DFT results

reaction Al(CH3CH(CH2)CH3)3* + Ni(tmeda)Cl2* → Al(CH3CH(CH2)CH3)3Cl* + Ni(tmeda)Cl* on Al-terminated NiAl(100), tmeda: tetramethylethylenediamine | optB88-vdW//rev-vdW-DF2 (remark: this method puts whole depositions too far uphill) | energy of reaction with all species adsorbed separately: -0.03 eV
diamond-cubic Ge, gallium-vacancy complex, at the measured lattice, charge 0, spin 1/2, about Cs symmetry, nucleus: Ge with 4 Ge at 2.45 to 2.46 Å, 6.29 Å from the atom with the most spin, mean of 2 alike | DD-PBE0 on HSE06 geometries (remark: sensitive to the k-mesh) | Voronoi atomic spin population ρ: 0.018 electrons
reaction 3 NiSi(s) + Ni(PF3)4(g) → 2/3 Ni5P4(s) + 2/3 NiP2(s) + 3 SiF4(g) | r2SCAN+rVV10//rev-vdW-DF2 (remark: this method missed its lab check, putting depositions too far uphill) | Gibbs reaction energy at 200 °C, all gases at 1 bar each: -10.70 eV | Gibbs reaction energy at 300 °C, all gases at 1 bar each: -10.94 eV | Gibbs reaction energy at 400 °C, all gases at 1 bar each: -11.18 eV
the reaction Mo(C6H6)2* → Mo(cyclo[CCHCHCHCHCH])(C6H6)* + H* on Mo(321) precovered with 6.6 CO per nm², 1.67 nm² cell | rev-vdW-DF2 (remark: this method missed its lab check on clean surfaces' barriers; it binds differently on the clean surface) | change in apparent activation energy relative to the clean surface, both measured from the gas phase: 2.06 eV
otherwise clean GaAs(111)A-(2×2), reaction AsH2C(CH3)3(g) + Cl* → AsHC(CH3)3* + HCl(g) (exchange with a surface group; the molecule's H atom bonds to the surface group's Cl atom, and the rest of the molecule stays on the surface) at a surface Ga atom, H* on an As next to the site, 1.66 nm² cell | ωB97M-V//r2SCAN+rVV10 (remark: not checked against measurements; the barrier may be largely the molecule's release from another site) | activation barrier from the adsorbed state: 1.82 eV | relative energy of the transition state (zero = separated reactants): 0.81 eV | reverse activation energy from the adsorbed products: 0.05 eV | effective energy barrier including the desorption step (largest climb from any state to any later state): 2.01 eV
gaseous ZrCl3(hfac), name: trichloro(hexafluoroacetylacetonato)zirconium | ωB97X-D3(BJ) | Hirshfeld charge on Zr: 0.65 e | minimum Hirshfeld atomic charge q(Cl): -0.20 e | Hirshfeld charge of the most positive chlorine atom: -0.18 e | net Hirshfeld charge on the coordinated hfac: -0.10 e
reaction Ir(MeCp)(cod)* → Ir(MeCp)* + cod* on Ir(211) precovered with 7.7 CO per nm², 1.82 nm² cell, cod: 1,5-cyclooctadiene | harmonic transition-state theory on RPBE//rev-vdW-DF2 (remark: a lower path may have been missed; DFT didn't follow the whole path; may be too fast, as any rise to the separated fragments isn't counted) | log10 of the unblocked reaction probability per gas-surface encounter at 300 °C (no blocking by the layer): -51.2
(Mg, Zr) co-doped layered hexagonal AlN with 16.7% Mg and 16.7% Zr on the cation sites, layers held flat, in-plane lattice fixed to that of wurtzite (0001) at -1% biaxial strain, one Al₃₂Mg₈Zr₈N₄₈ special quasirandom structure | r2SCAN+rVV10 | CN_eff(N): 3.4 | mean N bond length: 1.871 Å
CNTi₂ [I4₁/amd, #141], bismuth diffusion via vacancies, ordered-alloy cell, substitutional defect at Ti as a complex with a Ti monovacancy | optB86b-vdW on r2SCAN geometries (remark: the same calculation in r2SCAN missed its lab check) | Q at fixed vacancy concentration: 3.84 eV
hydrogen-terminated GaN(000-1) surface, neutral Y atom on Ga's site, 3/4 ML H, 1.05 nm² supercell | RPBE//r2SCAN+rVV10 (remark: r2SCAN+rVV10 missed its lab check) | E_seg(6→2), negative = favourable: -0.25 eV
S substituting for Cu at the Σ5 (210)[001] symmetric tilt grain boundary in fcc Cu, one S atom per 0.14 nm² of boundary, pulled along its normal at 0 K with the lateral lattice held, 30-site bicrystal 3.6 Å across at its narrowest with boundaries 12 Å apart | r²SCAN (remark: less sure, as a step didn't converge; a rearranged structure's, as it gave way in part first, so it may depend much on the loading steps) | mean lateral stress at the highest normal stress, tension positive: 7.3 GPa | shear stress on the boundary plane at the highest normal stress: 0.0 GPa
displacement of 4 H₂O from [Zn(H₂O)₆]²⁺(aq) by C₆H₁₂NO₄⁻(aq) to form [Zn(C₆H₁₂NO₄)(H₂O)₂]⁺(aq), ligand, in any protonation state: bicinate | ωB97M-V/SMD//B3LYP-D4 with 12 explicit outer waters (remark: this method missed its lab check; the method's mean absolute error on like measurements is 2.5 log units) | log stability constant (log₁₀ K) at 25 °C: 10.0 | standard Gibbs energy of reaction (Δ_rG°) at 25 °C: -57.2 kJ/mol